Formula  Symmetry  System  Theory  Remark  Result
zinc-blende GaSb  F-43m  Ba incorporated on the Ga sublattice  HSE06  an unsure finite-size correction; not converged with the cell's size; a charge may not be stable; not checked against measurements  zero-phonon line for electron capture in charge state 0 0.60 eV
zinc-blende SZn  -  Bi incorporated on the S sublattice  DD-RSH-CAM  this method missed its lab check on levels  zero-phonon line (ZPL) for hole capture at q = -1 2.25 eV; lattice relaxation energy for hole capture by the -1 charge state 0.43 eV; average phonon energy for hole capture in charge state -1 28 meV; S (Huang–Rhys, lower bound) for h⁺ capture at q = -1 15.1; classical barrier for nonradiative hole capture in charge state -1 1.94 eV; luminescence peak if a centre of charge -1 captures a hole radiatively 1.82 eV